wurtzite-stannite Cu₂ZnSnS₄, Si_Sn, substituted fraction x = 1/4 by DFT-PBEsol (remark: doubtful) -> computed widest gap near the Fermi level 0.406 eV
Y₆LuGaO (F-43m) by DFT-r2SCAN -> volume 26.2 Å³/atom
rhombohedral LaAlO₃ (R-3c), Ag_Al, substituted fraction x = 1/8 by DFT-PBEsol -> substitution energy 9.84 eV
CsAgTeCl6 (P312) by SevenNet-l3i5 (machine-learned potential) -> elastic constant C44 3.42 GPa, Poisson's ratio (Hill average) 0.377, longitudinal speed of sound in a polycrystal 2.009 km/s, transverse speed of sound in a polycrystal 0.892 km/s, elastic Debye temperature 89.90 K
NbVO5 (P21/m) by DFT-PBEsol -> hole mass (harmonic mean over directions) 2.115 m_e, shear modulus (Hill average) 47.28 GPa, Young's modulus (Hill average) 126.3 GPa, Poisson's ratio (Hill average) 0.335, longitudinal speed of sound in a polycrystal 6.825 km/s
Ir₃Rh₅Co₈ (P3m1), Fe_Co (site 8 of 8), doped with 12.5% iron by DFT (LDA) -> density of states within about 0.4 eV of the Fermi level 1.331 states/eV per atom, spin polarisation near the Fermi level -13.12 %, net spin moment of the cell 14.55 μB, largest spin moment on one atom 2.400 μB
Ti₂MnRh₂CoAl₂ (P-4m2), Ni_Co, substituted fraction x = 1/4 by LAK (remark: doubtful: it includes the strain energy of another functional's geometry) -> substitution energy -0.25 eV
La₂Cu₂O₅ (Pbam), Ba_La, substituted fraction x = 1/8 by DFT-HSE06 -> density of states within about 0.4 eV of the Fermi level 0.160 states/eV per atom
LaRuSbO6 (P312), (11-20) surface, 10.5 Å film by DFT-r2SCAN -> largest spin moment on one atom 1.159 μB
Sn₃C₅ (P-43m) by DFT-r2SCAN -> formation energy 1.15 eV/atom
MnIrCl₆ (C2) by DFT-HSE06 -> magnetic moment 0.50 μB/atom
Y₃Pt (Pnma) by r2SCAN+rVV10 -> volume 27.5 Å³/atom
Hf4NiSn (P4/mcc), (101) surface, 8.4 Å film by vdW-DF3-opt2 -> work function 3.98 eV
CaMg₂AsSb (P3m1), neutral V_Mg (4-fold site), 45-atom simulation cell, with respect to the elemental phases by optB88-vdW (remark: doubtful: it includes the strain energy of another functional's geometry) -> formation energy 2.27 eV
In2GaP2As (Cm) by PBEsol+D3(BJ) (remark: doubtful: it includes the strain energy of another functional's geometry) -> formation energy -0.19 eV/atom
PbCd5S3Te3 (Cm), neutral Cd vacancy (site 4 of 5), 36-atom cell by DFT-HSE06 -> computed widest gap near the Fermi level 0.967 eV, computed gap between filled and empty levels 0.000 eV
Sr₂CoCuP₂ (P-6m2) by HSE12s (remark: doubtful: the run may have ended in a false, metastable or unconverged electronic or spin state) -> magnetic moment 0.33 μB/atom
LaAlWO₆ (11-20) (P312), t_film = 10.1 Å by DFT (LDA) (remark: doubtful: it includes the strain energy of another functional's geometry) -> surface energy 1.26 J/m2
YScMn₂CSi₂ (Cm) by DFT-HSE06 -> magnetic moment 0.72 μB/atom
ScZr₈ (001) (I4/mmm), t_film = 4.4 Å by DFT-HSE06 -> computed band gap 0.00 eV
BaMgPt₂In (I-4m2) by SCAN (remark: doubtful: it includes the strain energy of another functional's geometry) -> formation energy -0.91 eV/atom
perovskite NdScO₃ (001), t_film = 11.1 Å by DFT-PBEsol -> surface energy 1.25 J/m2
TiCoNi₄Al₄ (010) (Cm), t_film = 4.1 Å by DFT-HSE06 -> work function 4.76 eV
K3CrO8 (I-42m) by PBEsol+DMFT -> largest lasting moment of a d shell in the paramagnet 1.118 μB, largest instantaneous moment of a d shell 1.840 μB
ordered Cd₀.₂₅Zn₀.₇₅Te (Cm) by DFT-PBEsol -> volume 29.4 Å³/atom
NaTl₂CrCl₆ (P-3m1) by r2SCAN+rVV10 (remark: doubtful) -> hole mass (harmonic mean over directions) 2.688 m_e
Nb₄Ir₅Zn (110) (P4/mmm), t_film = 8.1 Å by DFT-r2SCAN -> mean distance to the nearest neighbour 2.619 Å, distance between the film's outermost nuclei 7.000 Å, shortest distance between two atoms 2.573 Å
RuCu3Zn4 (P4/mmm), neutral Ru-on-Zn antisite, 32-atom cell by DFT (LDA) -> density of states within about 0.4 eV of the Fermi level 0.425 states/eV per atom
Tl₄ZrS₄ (C2/m), Zn_Tl (4-fold site), substituted fraction x = 1/12 by optPBE-vdW (remark: doubtful: it includes the strain energy of another functional's geometry) -> substitution energy 0.92 eV
NaCaCrH₆ (F-43m) by r2SCAN-L -> largest spin moment on one atom 2.798 μB
IrRhCoAl₃ (110) (P4mm), t_film = 6.2 Å by DFT-HSE06 (remark: doubtful) -> work function 4.81 eV
ordered Mg₀.₂₅Zn₀.₇₅O (C2/m) by MACE-MPA-0 (machine-learned potential) -> volume 12.9 Å³/atom